Calculations on the reaction Hf(MeCp)2* → Hf(MeCp)* + (MeCp)* on Si-terminated HfSi(210) (axes b < c < a) with rev-vdW-DF2 (remark: this method missed its lab check) yield a forward barrier Ea,fwd, referenced to the adsorbed reactant of 0.79 eV.

With rev-vdW-DF2, we obtain for *CH2CHC → *CHCHC + *H over Rh(100) (remark: this method missed its lab check) a forward barrier Ea,fwd, referenced to the adsorbed reactant of 0.73 eV.

Calculations on the reaction Mo((CH3)3CN)2(N(CH3)2)2* → Mo((CH3)3CN)2(CH3NCH2)(N(CH3)2)* + H* on Si-terminated tetragonal MoSi2(112) precovered with 4.8 Cl per nm² (supercell area of 1.65 nm²) with r2SCAN+rVV10//rev-vdW-DF2 (remark: the same calculation in rev-vdW-DF2 missed its lab check on clean surfaces' barriers; the surface itself rearranges; the layer rearranges into a higher form than its reference, and a lower one may exist) yield a forward barrier Ea,fwd, referenced to the adsorbed reactant of 1.73 eV.

Calculations on the reaction AlCl3* → AlCl2* + Cl* on Al/Sc-terminated Al3Sc(111) precovered with 2.5 (MeCp) per nm² (2.03 nm² cell) with optB88-vdW//rev-vdW-DF2 (remark: the same calculation in rev-vdW-DF2 missed its lab check on clean surfaces' barriers; the surface itself rearranges; the layer rearranges into a higher form than its reference, and a lower one may exist; an adsorbed state may be short-lived; it may split as it lands; the saddle has no imaginary mode on a rigid slab; may include a further rebuilding of the surface) yield a forward barrier Ea,fwd, referenced to the adsorbed reactant of 0.02 eV.